Calculated properties

At the RPBE//r2SCAN+rVV10 level, the reaction SnH4(g) → SnH3* + H* (dissociative adsorption) at neighbouring atoms of two dimers in one row (bare Si and bare Si) on 2×1-reconstructed clean Si(001) (2.36 nm² cell) (remark: r2SCAN+rVV10 missed its lab check on barriers; a barrierless path may exist; a state with two lone dangling bonds may have a lower, spin-polarized form) shows a transition-state energy relative to the adsorbed state of 0.06 eV, a ΔE$_{TS}$ with reactants at infinite separation as reference of -0.06 eV and an activation energy for the back reaction of 1.57 eV.
According to optB88-vdW//r2SCAN+rVV10, the reaction OH* + benzotriazole → C6H4N3* + H2O on amorphous HfO$_{2}$ surface bearing 6.7 OH groups per nm² (1.19 nm² cell) (remark: r2SCAN+rVV10 missed its lab check on barriers; a lower path may exist; one patch of a glass that a learned potential made; other bonds change too) has a ΔE‡ (from the adsorbed state) of 0.46 eV and a ΔE‡ relative to the separated reactants of -1.16 eV.
At the HSE06-D3(BJ)//r2SCAN+rVV10 level, the reaction OH* + pyrrole → NC4H4* + H2O on amorphous Al$_{2}$O$_{3}$ surface bearing 7.2 OH groups per nm² (1.11 nm² cell) (remark: r2SCAN+rVV10 missed its lab check on barriers; includes a surface proton's move; one patch of a glass that a learned potential made; other bonds change too; the slab has a lower form) shows a ΔE‡ (from the adsorbed state) of 1.07 eV.
According to r2SCAN+rVV10, the reaction O-GaMe2* + H2O + H2O → O-GaMe(OH)* + CH4 + H2O (co-reactant's ligand exchange; following O-H* + GaMe3 → O-GaMe2* + CH4; the grafted Ga is bonded to one O and one OH of the surface) on silanol-terminated SiO$_{2}$(101) in the α-cristobalite structure, α$_{OH}$ = 4.9 OH/nm² (single silanols only) (1.63 nm² cell) (remark: this method missed its lab check on barriers) has a transition-state energy relative to the adsorbed state of 1.19 eV, a ΔE$_{TS}$ with reactants at infinite separation as reference of -0.41 eV and a ΔE‡_rev (adsorbed products) of 1.83 eV.
According to ωB97M-V//r2SCAN+rVV10, the reaction C3H9Si* + H2 → C3H10Si + H* at a full inhibitor layer of (dimethylamino)trimethylsilane (bound by SiMe3(NMe2) + H* → SiC3H9* + C2H7N; 2.0 per nm²) on β-Si$_{3}$N$_{4}$(0001) with mixed OH/NH termination (6.0 and 6.0 groups per nm², respectively) (1.50 nm² cell) (remark: r2SCAN+rVV10 missed its lab check on layers' densities and losses; the slab has a lower form) has a ΔE‡ (from the adsorbed state) of 2.78 eV, a ΔE‡ relative to the separated reactants of 2.74 eV, a reaction energy to the adsorbed products, relative to the separated reactants of 0.98 eV, an overall energy change of reaction from isolated reactants to isolated products of 1.49 eV and a ΔE$_{des}$ (gaseous product) of 0.51 eV.
According to HSE06-D3(BJ)//r2SCAN+rVV10, the reaction H* + H* → H2(g) (recombinative desorption) at the two atoms of one dimer (Si-H and Si-H) on Si$_{0.5}$Ge$_{0.5}$(001)-(2×1), H-covered (2.46 nm² cell) (remark: r2SCAN+rVV10 missed its lab check on barriers; one random arrangement of the alloy) has an activation energy E$_{a}$ of 2.62 eV and a ΔE‡_rev (adsorbed products) of 0.57 eV.